Compound	Space group	System	Method	Result	observed
MnS2Zn	#8	-1% equibiaxial strain in (010)	r2SCAN	magnetic moment 0.00 μB per atom	-
orthorhombic germanium monosulfide	#62	(100) in-plane biaxial strain of +2.4%, no out-of-plane cell relaxation	rev-vdW-DF2	electron effective mass 0.30 electron masses	-
platinum silicide	#198	-	PBE	density 12.17 g/cm³; mean distance to the nearest neighbour 2.463 Å; lattice constant a 4.957 Å; mean distance from the Pt site to its 7 nearest neighbours 2.641 Å	PtSi (orthorhombic, Pnma): density = 12.4 g/cm³ (298 K)
TiWRu2	P4/mmm	-	PBEsol	bulk modulus 280 GPa	-